Relaxed structures from a DFT study of interstitial H in amorphous In2O3 (in cells of 150 atoms)

They can include metastable forms and reference structures, such as a clean host or a free molecule. Learned potentials proposed many of the starting structures, and made any amorphous part.

A periodic cell (1 H, 60 In and 90 O atoms, charge -1), relaxed in r2SCAN:
151
Lattice="12.582 0 0 0 12.582 0 0 0 12.582" pbc="T T T"
O 6.1 0.863 0.033
O 10.645 1.083 0.006
In 6.216 5.761 0.32
In 3.644 8.069 0.349
O 3.045 12.373 0.328
O 7.711 8.361 0.415
O 0.441 9.76 0.528
In 4.967 11.481 0.479
In 11.476 11.789 0.459
O 10.768 3.658 0.558
In 8.619 3.742 0.655
In 9.657 6.691 0.669
O 6.339 3.688 0.848
O 11.86 6.393 0.806
O 4.191 5.884 0.944
O 1.295 4.495 1.045
O 9.126 11.489 0.991
O 4.968 9.524 1.409
O 1.246 1.775 1.6
O 8.251 1.889 1.639
O 10.15 8.54 1.582
In 11.653 2.197 1.749
In 5.611 1.953 1.806
In 1.204 6.546 2.018
O 8.993 5.279 2.064
O 12.39 11.931 2.24
O 6.443 6.482 2.271
O 2.922 7.885 2.348
In 6.735 8.61 2.267
O 4.868 12.483 2.408
In 2.643 0.309 2.549
O 2.364 10.807 2.608
In 0.463 9.979 2.688
O 3.756 2.374 2.818
In 1.865 3.446 2.962
In 8.916 11.292 3.048
In 4.358 6.309 3.102
O 10.533 1.128 3.176
O 0.035 7.963 3.247
O 7.013 10.46 3.349
O 12.343 3.344 3.447
O 2.414 5.449 3.381
In 3.759 9.534 3.405
In 8.609 1.937 3.644
In 10.376 8.228 3.61
O 6.409 1.899 3.752
In 7.95 5.765 3.797
O 10.469 10.33 3.848
O 8.172 7.991 3.92
O 5.287 8.232 3.919
In 12.086 0.134 4.187
In 5.88 12.284 4.258
O 1.567 0.594 4.448
O 5.447 4.996 4.365
O 8.159 0.083 4.461
O 10.114 6.244 4.5
O 8.979 3.716 4.555
In 4.872 2.97 4.722
In 11.167 4.444 4.74
O 0.233 10.705 4.697
O 4.041 11.066 4.911
O 2.649 3.274 5.057
O 2.323 8.753 5.166
In 6.811 9.102 5.243
O 0.267 5.594 5.381
In 0.495 7.647 5.372
O 11.14 8.393 5.74
In 2.006 10.848 5.758
O 4.714 1.102 5.873
O 10.915 0.135 5.997
O 7.8 5.736 6.002
O 6.545 11.139 6.023
In 11.151 10.479 6.129
H 9.333 10.551 6.146
In 2.395 1.547 6.193
In 1.9 4.741 6.303
In 5.643 5.603 6.412
In 9.506 7.096 6.373
O 5.465 7.878 6.521
In 8.503 12.226 6.481
O 6.172 3.454 6.561
In 8.355 3.691 6.618
O 3.541 5.889 6.638
O 10.724 3.704 6.727
In 3.321 7.936 6.894
O 8.153 8.585 6.863
In 4.676 11.528 6.969
O 2.659 12.332 7.152
O 8.782 1.64 7.342
O 0.383 10.86 7.269
In 11.14 1.633 7.463
O 1.109 7.686 7.471
O 0.682 1.754 7.567
O 3.469 9.903 7.577
O 3.322 2.907 7.728
In 5.215 2.01 7.864
O 0.835 4.627 8.145
O 10.301 6.589 8.21
In 6.67 8.062 8.197
O 8.394 11.414 8.319
O 5.993 5.972 8.491
In 0.335 9.34 8.644
O 10.831 9.606 8.565
O 5.435 12.557 8.582
O 8.704 4.214 8.7
In 11.037 4.664 8.659
In 1.165 12.444 8.684
O 3.248 7.551 9.138
O 11.572 0.113 9.156
In 1.837 3.067 9.223
In 1.236 6.375 9.335
O 10.722 2.642 9.395
O 5.752 9.561 9.351
In 8.53 2.147 9.486
O 6.398 2.444 9.477
In 9.776 8.102 9.591
In 3.595 9.588 9.641
In 10.018 11.278 9.656
In 6.881 11.56 9.727
O 7.792 7.382 9.847
O 1.686 10.683 9.795
In 4.468 6.083 9.91
O 2.25 1.162 9.965
In 7.54 5.296 9.973
O 0.545 8.105 10.218
O 2.678 4.976 10.276
O 12.026 5.51 10.322
O 8.598 0.211 10.495
O 8.546 9.796 10.497
In 11.717 1.464 10.829
O 5.731 4.795 10.981
O 0.626 2.949 11.184
In 6.682 8.859 11.229
In 5.833 2.699 11.475
O 8.131 2.68 11.493
O 5.203 7.392 11.542
O 10.935 10.64 11.458
O 10.367 7.829 11.557
O 3.485 9.806 11.7
O 6.35 10.913 11.655
O 0.48 0.054 11.83
In 1.738 10.946 11.931
O 8.236 5.556 12.023
In 2.093 1.528 12.098
O 3.756 2.834 12.137
In 12.434 8.001 12.124
In 12.279 4.654 12.188
In 2.927 4.746 12.386
In 8.377 0.682 12.524
O 1.827 7.004 12.512
In 9.373 9.629 12.484

A periodic cell (1 H, 60 In and 90 O atoms, charge -1), relaxed in HSE06:
151
Lattice="12.582 0 0 0 12.582 0 0 0 12.582" pbc="T T T"
O 6.13 0.872 0.073
In 6.222 5.758 0.321
In 3.648 8.072 0.348
O 3.043 12.365 0.318
O 7.677 8.425 0.42
O 10.776 3.695 0.527
O 0.438 9.777 0.521
In 4.969 11.504 0.49
In 11.478 11.819 0.46
In 8.629 3.76 0.643
In 9.697 6.676 0.677
O 6.341 3.686 0.839
O 11.879 6.395 0.789
O 4.197 5.875 0.925
O 1.316 4.496 1.003
O 9.111 11.503 1.02
O 4.956 9.548 1.404
O 1.243 1.781 1.584
O 8.304 1.928 1.64
O 10.113 8.52 1.606
In 11.664 2.267 1.737
In 5.615 1.968 1.815
In 1.222 6.548 2.006
O 8.989 5.289 2.064
O 6.438 6.48 2.27
In 6.717 8.608 2.266
O 12.32 11.891 2.261
O 2.96 7.876 2.357
O 4.855 12.493 2.417
In 2.647 0.319 2.538
O 2.359 10.821 2.611
In 0.472 9.987 2.688
O 3.769 2.397 2.81
In 1.871 3.44 2.97
In 4.362 6.3 3.092
In 8.9 11.249 3.058
O 10.598 1.232 3.194
O 0.046 7.977 3.25
O 2.42 5.439 3.339
O 12.353 3.448 3.401
In 3.762 9.545 3.384
O 7.001 10.454 3.35
In 8.639 1.931 3.64
In 10.38 8.219 3.622
O 6.42 1.881 3.746
In 7.974 5.786 3.799
O 8.166 7.989 3.918
O 5.286 8.247 3.91
O 10.437 10.304 3.889
In 12.12 0.186 4.172
In 5.881 12.284 4.25
O 1.556 0.73 4.371
O 5.417 4.991 4.377
O 8.197 0.076 4.454
O 10.122 6.252 4.528
O 8.991 3.701 4.57
In 4.88 2.964 4.719
O 0.269 10.761 4.688
In 11.174 4.449 4.756
O 4.023 11.047 4.909
O 2.666 3.282 5.072
O 2.307 8.713 5.186
In 6.792 9.091 5.235
O 0.28 5.587 5.399
In 0.483 7.629 5.388
O 11.149 8.402 5.755
In 2.007 10.76 5.806
O 4.713 1.099 5.857
O 10.959 0.159 5.974
O 7.8 5.727 5.989
O 6.54 11.146 5.999
In 11.174 10.508 6.065
In 2.393 1.538 6.175
H 9.372 10.566 6.248
In 1.914 4.739 6.308
In 5.646 5.596 6.413
In 9.499 7.112 6.389
O 5.46 7.866 6.518
In 8.493 12.221 6.486
O 6.174 3.446 6.566
In 8.352 3.685 6.616
O 3.548 5.88 6.642
O 10.732 3.708 6.738
O 8.125 8.58 6.843
In 3.322 7.915 6.907
In 4.661 11.528 6.94
O 2.626 12.312 7.109
O 8.787 1.635 7.337
O 0.363 10.806 7.273
In 11.141 1.627 7.46
O 1.105 7.671 7.487
O 0.68 1.732 7.555
O 3.474 9.893 7.566
O 3.328 2.852 7.738
In 5.221 1.998 7.86
O 0.885 4.61 8.147
O 10.256 6.577 8.226
In 6.66 8.061 8.191
O 8.375 11.443 8.337
O 5.987 5.979 8.494
O 5.423 12.542 8.545
O 8.679 4.2 8.708
In 11.001 4.653 8.664
In 0.303 9.306 8.659
O 10.817 9.581 8.652
In 1.147 12.42 8.661
O 3.26 7.542 9.133
O 11.561 0.1 9.158
In 1.839 3.037 9.209
In 1.245 6.353 9.332
O 5.74 9.543 9.342
O 10.713 2.626 9.385
In 8.525 2.135 9.489
O 6.393 2.378 9.49
In 9.763 8.089 9.633
In 3.585 9.574 9.63
In 9.993 11.27 9.674
In 6.856 11.579 9.721
O 7.784 7.387 9.837
O 1.671 10.666 9.778
In 4.478 6.091 9.926
O 2.208 1.137 9.954
In 7.543 5.314 9.973
O 0.544 8.067 10.221
O 2.695 4.988 10.302
O 12.029 5.475 10.294
O 8.58 0.214 10.516
O 8.528 9.794 10.528
In 11.727 1.454 10.812
O 5.75 4.791 10.974
O 0.628 2.933 11.169
In 6.666 8.883 11.227
In 5.857 2.692 11.479
O 8.138 2.69 11.491
O 10.89 10.672 11.492
O 5.213 7.394 11.551
O 10.378 7.84 11.585
O 6.267 10.929 11.607
O 3.449 9.776 11.678
O 0.483 0.042 11.831
In 1.736 10.94 11.913
O 8.238 5.578 12.031
In 2.088 1.512 12.082
O 3.769 2.796 12.107
In 12.454 8.015 12.131
In 12.307 4.659 12.165
In 2.967 4.696 12.39
In 8.404 0.706 12.539
In 9.365 9.634 12.509
O 10.665 1.107 12.579
O 1.821 7.055 12.551

A periodic cell (60 In and 90 O atoms), relaxed in r2SCAN:
150
Lattice="12.582 0 0 0 12.582 0 0 0 12.582" pbc="T T T"
O 6.149 0.854 0.009
O 10.698 1.068 0.06
In 6.213 5.74 0.281
In 3.657 8.066 0.308
O 3.101 12.362 0.336
O 7.788 8.35 0.393
In 5.04 11.461 0.384
O 10.789 3.66 0.51
O 0.474 9.826 0.526
In 11.526 11.775 0.476
In 8.657 3.781 0.631
O 6.352 3.669 0.839
O 11.86 6.466 0.849
In 9.614 6.821 0.764
O 4.18 5.921 0.908
O 9.029 11.503 0.948
O 1.333 4.491 1.029
O 4.966 9.528 1.389
O 8.345 1.924 1.618
O 1.243 1.681 1.69
In 5.688 1.921 1.801
In 11.703 2.312 1.78
O 10.071 8.777 1.802
In 1.211 6.527 2.012
O 9.029 5.312 2.066
O 6.442 6.453 2.213
In 6.732 8.563 2.224
O 2.828 7.96 2.273
O 4.94 12.433 2.332
O 11.488 11.395 2.486
In 2.769 0.311 2.596
In 0.426 9.855 2.682
O 2.228 10.867 2.69
O 3.799 2.317 2.814
In 1.94 3.473 2.967
In 9.188 11.047 2.971
In 4.416 6.313 3.09
O 12.429 3.608 3.313
O 2.499 5.478 3.348
O 12.579 7.888 3.297
In 3.74 9.544 3.348
O 7.144 10.362 3.27
O 10.76 1.376 3.383
In 8.682 1.895 3.615
O 6.458 1.772 3.763
In 7.939 5.662 3.815
In 10.34 8.168 3.791
O 8.135 7.822 3.881
O 5.261 8.219 3.869
In 6.074 12.12 4.065
In 12.017 0.007 4.271
O 5.55 4.955 4.333
O 8.344 12.561 4.293
O 1.521 0.438 4.507
O 8.952 3.689 4.54
O 10.135 6.172 4.569
In 4.952 2.92 4.731
O 9.769 10.093 4.684
O 0.078 10.58 4.69
In 11.251 4.423 4.777
O 4.085 11.121 4.791
O 2.684 3.253 5.038
O 2.353 8.807 5.149
In 6.957 9.061 5.181
In 0.595 7.577 5.388
O 0.375 5.53 5.451
In 1.971 10.922 5.611
O 4.657 1.154 5.933
O 11.251 8.241 5.861
O 6.635 11.141 5.916
O 7.841 5.699 6.064
O 10.79 12.481 6.117
In 2.41 1.536 6.188
In 11.145 10.295 6.322
In 2.001 4.676 6.401
In 5.693 5.588 6.406
In 8.53 12.253 6.35
In 9.561 6.987 6.456
O 5.577 7.869 6.464
O 6.188 3.438 6.567
In 8.381 3.66 6.613
O 3.605 5.915 6.611
O 10.755 3.647 6.723
O 8.292 8.591 6.826
In 4.723 11.569 6.836
In 3.415 7.972 6.86
O 2.693 12.299 7.111
O 0.462 10.861 7.234
O 8.802 1.622 7.31
In 11.135 1.561 7.485
O 0.668 1.698 7.502
O 1.228 7.669 7.474
O 3.619 9.911 7.554
O 3.29 2.952 7.743
In 5.206 2.007 7.87
In 6.796 8.038 8.139
O 8.587 11.339 8.137
O 0.841 4.6 8.194
O 10.369 6.54 8.288
O 6.045 5.995 8.49
O 10.927 9.616 8.483
O 5.564 12.512 8.478
In 0.488 9.338 8.602
In 1.22 12.432 8.648
O 8.731 4.185 8.702
In 11.091 4.602 8.677
O 11.66 0.108 9.191
O 3.265 7.589 9.171
In 1.857 3.07 9.289
O 5.879 9.524 9.296
O 10.744 2.596 9.405
In 1.25 6.382 9.356
In 8.531 2.14 9.469
O 6.395 2.421 9.474
In 9.928 8.092 9.631
In 3.733 9.624 9.602
In 10.109 11.284 9.615
In 7.01 11.48 9.592
O 7.91 7.381 9.817
O 1.761 10.665 9.777
In 4.506 6.109 9.885
O 2.24 1.143 9.983
In 7.594 5.308 9.972
O 0.312 8.062 10.14
O 2.714 4.988 10.255
O 12.049 5.484 10.344
O 8.634 0.184 10.416
O 8.631 9.808 10.413
In 11.753 1.465 10.869
O 5.755 4.787 10.953
O 0.661 2.943 11.239
In 6.768 8.82 11.174
O 10.976 10.664 11.441
In 5.852 2.693 11.466
O 8.164 2.664 11.483
O 5.257 7.399 11.523
O 6.422 10.883 11.565
O 10.376 7.907 11.666
O 3.559 9.823 11.664
O 0.524 0.039 11.92
In 1.814 10.956 11.9
O 8.256 5.58 12.029
In 2.122 1.52 12.145
O 3.768 2.832 12.124
In 12.474 8.038 12.128
In 12.291 4.708 12.215
In 2.949 4.749 12.351
O 1.818 7.018 12.436
In 8.403 0.69 12.487
In 9.371 9.711 12.453

A periodic cell (1 H, 60 In and 90 O atoms, charge +1), relaxed in r2SCAN:
151
Lattice="12.582 0 0 0 12.582 0 0 0 12.582" pbc="T T T"
O 6.127 0.853 0
O 10.692 1.14 0.108
In 6.138 5.744 0.221
In 3.539 8.066 0.206
O 7.817 8.352 0.411
In 5.004 11.434 0.37
O 3.072 12.38 0.37
O 10.752 3.74 0.536
O 0.376 9.896 0.517
In 11.475 11.826 0.527
In 8.621 3.804 0.637
In 9.5 6.807 0.662
O 6.312 3.695 0.841
O 4.097 6.019 0.897
O 11.893 6.546 0.889
O 1.365 4.606 1.022
O 8.976 11.546 0.98
O 4.862 9.461 1.389
O 8.301 1.962 1.625
O 1.25 1.753 1.724
In 5.714 1.908 1.807
In 11.714 2.401 1.785
O 2.338 8.165 1.985
O 9.998 9.07 2.042
O 9.046 5.385 2.067
O 6.448 6.404 2.166
In 1.075 6.452 2.197
In 6.654 8.515 2.178
O 4.929 12.409 2.314
In 2.767 0.321 2.596
O 11.404 11.459 2.557
In 0.37 9.812 2.67
O 3.828 2.324 2.838
O 2.135 10.906 2.768
In 1.985 3.491 2.977
In 9.163 10.882 2.991
In 4.495 6.157 3.072
O 12.471 3.869 3.181
In 3.58 9.451 3.271
O 7.087 10.264 3.285
O 2.554 5.521 3.378
O 12.482 7.849 3.371
O 10.855 1.619 3.518
In 8.699 1.856 3.607
In 10.328 7.888 3.697
O 6.458 1.705 3.781
In 7.906 5.593 3.836
O 5.097 8.105 3.787
O 8.096 7.779 3.896
In 6.055 12.077 4.039
O 8.388 12.502 4.188
In 12.017 0.067 4.269
O 5.626 4.898 4.342
O 1.519 0.464 4.507
O 8.853 3.664 4.53
O 10.107 6.044 4.627
O 0.009 10.582 4.683
In 4.971 2.869 4.756
In 11.287 4.333 4.791
O 4.073 11.016 4.76
O 2.668 3.285 5.053
O 2.277 8.773 5.121
In 6.716 8.993 5.114
O 9.434 10.34 5.207
O 0.368 5.533 5.473
In 0.486 7.592 5.479
In 1.963 10.935 5.54
O 11.087 8.303 5.735
H 8.982 9.613 5.735
O 4.633 1.13 5.945
O 6.593 11.132 5.887
O 7.806 5.682 6.103
O 10.843 12.534 6.108
In 2.395 1.554 6.194
In 8.544 12.196 6.293
In 5.668 5.559 6.437
In 11.23 10.357 6.38
In 1.979 4.685 6.47
In 9.511 6.951 6.469
O 5.522 7.86 6.467
O 6.146 3.421 6.6
In 8.353 3.623 6.613
O 10.75 3.623 6.714
O 3.597 5.912 6.661
O 8.225 8.597 6.674
In 4.696 11.562 6.814
In 3.343 7.97 6.866
O 2.674 12.299 7.084
O 0.523 10.857 7.23
O 8.793 1.598 7.296
In 11.125 1.566 7.497
O 0.669 1.734 7.528
O 1.174 7.694 7.51
O 3.606 9.903 7.552
O 3.264 2.953 7.744
In 5.164 1.975 7.899
In 6.824 8.076 8.109
O 8.522 11.363 8.139
O 0.807 4.659 8.264
O 10.406 6.545 8.254
O 10.909 9.67 8.438
O 6.048 6.056 8.489
O 5.465 12.475 8.518
In 0.487 9.361 8.635
In 1.221 12.444 8.64
O 8.719 4.178 8.687
In 11.117 4.607 8.669
O 11.658 0.111 9.192
O 3.203 7.624 9.189
In 1.823 3.071 9.286
O 5.887 9.518 9.288
O 10.739 2.607 9.414
In 8.521 2.144 9.469
O 6.38 2.386 9.479
In 1.229 6.432 9.568
In 3.742 9.657 9.596
In 10.066 11.308 9.594
In 6.973 11.506 9.605
O 8.007 7.389 9.748
In 10.101 8.071 9.678
In 4.479 6.131 9.84
O 1.725 10.658 9.801
In 7.583 5.329 9.928
O 2.208 1.146 10.005
O 12.476 8.065 10.068
O 2.756 4.926 10.19
O 8.605 0.197 10.428
O 11.972 5.502 10.397
O 8.645 9.796 10.407
In 11.745 1.472 10.883
O 5.731 4.789 10.91
In 6.814 8.79 11.13
O 0.647 2.972 11.276
In 5.831 2.697 11.462
O 8.144 2.683 11.489
O 5.26 7.413 11.492
O 10.921 10.774 11.451
O 6.425 10.842 11.589
O 3.546 9.892 11.656
O 10.358 7.998 11.791
O 1.838 7.016 11.858
In 1.775 11.004 11.915
O 0.497 0.083 11.979
O 8.202 5.584 11.999
In 12.511 8.067 12.135
In 2.111 1.552 12.162
O 3.757 2.859 12.157
In 12.283 4.742 12.25
In 2.933 4.783 12.286
In 9.322 9.808 12.44
In 8.382 0.714 12.494

A periodic cell (1 H, 60 In and 90 O atoms, charge +1), relaxed in HSE06:
151
Lattice="12.582 0 0 0 12.582 0 0 0 12.582" pbc="T T T"
O 6.131 0.857 0.019
O 10.702 1.15 0.079
In 6.137 5.721 0.217
In 3.556 8.055 0.19
O 7.824 8.371 0.415
In 4.999 11.437 0.369
O 3.063 12.359 0.358
O 0.391 9.875 0.513
In 11.47 11.85 0.518
O 10.77 3.748 0.581
In 8.636 3.797 0.631
In 9.459 6.806 0.636
O 6.304 3.679 0.832
O 4.103 5.996 0.869
O 11.922 6.55 0.886
O 1.361 4.608 1.022
O 8.973 11.548 0.983
O 4.875 9.472 1.377
O 8.315 1.974 1.62
O 1.258 1.754 1.716
In 5.691 1.906 1.807
In 11.725 2.397 1.802
O 9.019 5.403 2.045
O 2.411 8.141 1.981
O 6.432 6.415 2.146
O 9.993 9.096 2.088
In 1.115 6.484 2.161
In 6.647 8.515 2.172
O 4.909 12.401 2.31
O 11.428 11.468 2.535
In 2.752 0.314 2.59
In 0.342 9.841 2.667
O 3.817 2.319 2.848
O 2.123 10.898 2.787
In 1.99 3.49 2.996
In 9.156 10.891 2.995
In 4.5 6.164 3.061
O 12.488 3.785 3.256
O 2.566 5.513 3.334
In 3.585 9.458 3.261
O 7.096 10.248 3.291
O 12.505 7.869 3.359
O 10.826 1.562 3.468
In 8.688 1.852 3.598
In 10.342 7.874 3.694
O 6.436 1.68 3.765
In 7.916 5.582 3.839
O 5.097 8.113 3.773
O 8.102 7.754 3.901
In 6.049 12.059 4.02
O 8.386 12.502 4.193
In 12.007 0.073 4.272
O 5.614 4.902 4.341
O 1.505 0.47 4.497
O 8.782 3.647 4.535
O 10.129 6.036 4.635
O 12.575 10.6 4.683
In 4.98 2.868 4.758
In 11.366 4.385 4.845
O 4.064 11.023 4.752
O 2.666 3.292 5.074
O 2.281 8.794 5.13
In 6.726 8.979 5.106
O 9.429 10.352 5.241
O 0.425 5.57 5.488
In 0.5 7.625 5.479
In 1.949 10.946 5.514
O 11.092 8.305 5.723
H 8.982 9.623 5.758
O 6.579 11.139 5.868
O 4.612 1.157 5.96
O 7.815 5.681 6.105
O 10.843 12.542 6.111
In 2.388 1.555 6.194
In 8.537 12.195 6.299
In 5.676 5.57 6.434
In 11.231 10.364 6.385
In 2.013 4.694 6.495
In 9.509 6.956 6.468
O 5.531 7.864 6.457
O 6.138 3.433 6.605
In 8.345 3.624 6.614
O 3.611 5.934 6.647
O 10.766 3.64 6.717
O 8.218 8.586 6.673
In 4.683 11.567 6.8
In 3.347 7.983 6.866
O 2.656 12.287 7.057
O 0.517 10.839 7.229
O 8.801 1.607 7.297
In 11.12 1.57 7.498
O 0.658 1.713 7.509
O 1.186 7.722 7.506
O 3.644 9.897 7.568
O 3.257 2.944 7.765
In 5.161 1.984 7.901
In 6.814 8.085 8.107
O 8.508 11.385 8.152
O 0.836 4.665 8.276
O 10.383 6.537 8.26
O 10.901 9.676 8.45
O 6.037 6.074 8.491
O 5.464 12.48 8.489
In 0.477 9.355 8.641
In 1.208 12.436 8.62
O 8.695 4.168 8.691
In 11.128 4.613 8.676
O 11.642 0.112 9.194
O 3.207 7.609 9.198
In 1.83 3.077 9.301
O 5.891 9.511 9.295
O 10.745 2.614 9.405
In 8.516 2.146 9.473
O 6.373 2.348 9.491
In 1.243 6.432 9.605
In 3.742 9.638 9.598
In 10.049 11.312 9.606
In 6.95 11.526 9.598
O 8.005 7.397 9.738
In 10.092 8.077 9.68
O 1.716 10.655 9.791
In 7.579 5.347 9.914
In 4.486 6.134 9.859
O 2.157 1.145 9.994
O 12.468 8.054 10.066
O 2.768 4.929 10.221
O 8.586 0.2 10.433
O 11.996 5.477 10.404
O 8.652 9.792 10.429
In 11.76 1.471 10.867
O 5.746 4.785 10.899
In 6.818 8.807 11.131
O 0.649 2.963 11.286
In 5.844 2.691 11.465
O 8.152 2.677 11.493
O 5.283 7.412 11.496
O 10.909 10.784 11.465
O 3.524 9.871 11.642
O 6.389 10.852 11.563
O 10.355 7.992 11.8
O 1.834 7.039 11.858
In 1.765 10.988 11.902
O 0.499 0.069 11.978
O 8.196 5.571 11.989
O 3.754 2.828 12.137
In 12.508 8.063 12.131
In 2.106 1.53 12.154
In 2.94 4.738 12.304
In 12.283 4.738 12.264
In 8.386 0.72 12.499
In 9.332 9.812 12.452

A periodic cell (1 H, 60 In and 90 O atoms, charge +1), relaxed in r2SCAN:
151
Lattice="12.582 0 0 0 12.582 0 0 0 12.582" pbc="T T T"
O 6.176 0.875 0.048
O 10.707 1.04 0.034
In 3.521 8.035 0.218
In 6.178 5.758 0.259
O 3.034 12.341 0.348
O 10.797 3.67 0.432
O 7.725 8.407 0.416
O 0.447 9.859 0.443
In 4.986 11.449 0.427
In 11.592 11.773 0.45
In 8.673 3.874 0.626
In 9.578 6.919 0.811
O 6.377 3.693 0.851
O 4.111 5.998 0.931
O 11.93 6.534 0.863
O 8.861 11.541 1.023
O 1.377 4.591 1.069
O 4.832 9.471 1.406
O 8.7 2.032 1.605
O 1.135 1.695 1.684
In 5.385 2.01 1.677
In 11.484 2.28 1.797
O 9.969 8.863 1.863
O 2.312 8.192 1.995
O 9.111 5.368 2.088
O 6.459 6.397 2.21
In 1.048 6.493 2.211
In 6.626 8.547 2.215
O 4.789 12.48 2.315
O 11.55 11.384 2.433
In 2.629 0.333 2.566
In 0.44 9.777 2.615
O 3.662 2.348 2.87
O 2.17 10.901 2.911
In 1.829 3.484 2.981
In 8.973 11.035 3.005
In 4.464 6.14 3.095
O 12.315 3.683 3.23
In 3.628 9.446 3.303
O 2.487 5.524 3.41
O 12.425 7.894 3.379
O 6.93 10.361 3.389
O 10.673 1.364 3.494
O 6.38 1.869 3.547
In 8.55 1.921 3.601
In 7.96 5.666 3.818
O 8.052 7.849 3.843
O 5.089 8.065 3.8
In 10.256 8.245 3.849
In 5.871 12.245 4.095
In 11.972 12.533 4.215
O 8.086 0.022 4.382
O 5.557 4.887 4.366
O 1.46 0.459 4.515
O 8.922 3.698 4.553
O 10.064 6.218 4.607
In 4.936 2.883 4.731
O 9.708 10.214 4.704
O 0.007 10.533 4.675
In 11.173 4.449 4.755
O 4.219 10.971 4.821
O 2.617 3.278 5.064
O 2.314 8.793 5.098
In 6.804 8.941 5.156
O 0.313 5.573 5.388
In 0.494 7.637 5.437
In 1.929 10.934 5.504
O 4.851 0.984 5.785
O 11.148 8.29 5.906
O 7.793 5.706 6.071
O 10.818 12.534 6.139
In 2.351 1.553 6.174
O 6.644 10.838 6.234
In 11.122 10.344 6.334
In 8.672 12.409 6.342
In 1.914 4.748 6.382
In 5.661 5.535 6.438
In 9.516 6.989 6.514
O 5.512 7.813 6.466
O 6.184 3.38 6.565
In 8.382 3.7 6.639
O 10.776 3.698 6.732
O 3.586 5.869 6.658
In 3.352 7.934 6.835
O 8.219 8.577 6.784
In 4.645 11.484 6.88
H 7.217 10.697 7.028
O 2.675 12.302 7.031
O 0.463 10.89 7.203
O 8.857 1.692 7.341
In 11.171 1.634 7.506
O 1.211 7.68 7.458
O 0.694 1.744 7.551
O 3.535 9.857 7.568
O 3.358 2.808 7.696
In 5.253 1.914 7.849
In 6.781 8.021 8.139
O 8.465 11.394 8.081
O 0.888 4.659 8.243
O 10.356 6.546 8.321
O 6.072 5.992 8.5
In 0.457 9.341 8.549
O 10.865 9.708 8.453
O 5.495 12.456 8.493
In 1.215 12.424 8.634
O 8.722 4.209 8.713
In 11.168 4.653 8.685
O 11.634 0.146 9.175
In 1.905 3.047 9.236
O 3.225 7.537 9.178
O 5.86 9.518 9.28
O 10.774 2.659 9.422
In 8.564 2.187 9.495
O 6.42 2.329 9.473
In 1.299 6.415 9.592
In 3.723 9.57 9.598
In 10.049 11.336 9.6
In 10.043 8.121 9.678
O 1.73 10.625 9.737
In 6.961 11.529 9.677
O 7.963 7.431 9.806
In 4.514 6.071 9.864
O 2.273 1.124 9.976
In 7.643 5.368 9.993
O 12.532 8.059 10.018
O 2.829 4.829 10.237
O 8.602 0.219 10.428
O 12.071 5.486 10.402
O 8.574 9.88 10.422
In 11.772 1.512 10.87
O 5.786 4.773 10.944
O 0.725 2.967 11.248
In 6.758 8.812 11.154
O 10.883 10.735 11.443
In 5.921 2.697 11.451
O 8.176 2.715 11.495
O 5.238 7.383 11.503
O 3.534 9.824 11.64
O 6.33 10.862 11.593
O 10.345 7.985 11.749
O 0.529 0.057 11.848
In 1.802 10.972 11.826
O 1.854 6.955 11.852
In 2.115 1.529 12.136
O 8.24 5.659 12.055
In 12.496 8.042 12.075
In 2.962 4.728 12.339
In 12.335 4.719 12.264
O 3.843 2.782 12.353
In 8.423 0.757 12.531
In 9.304 9.797 12.476
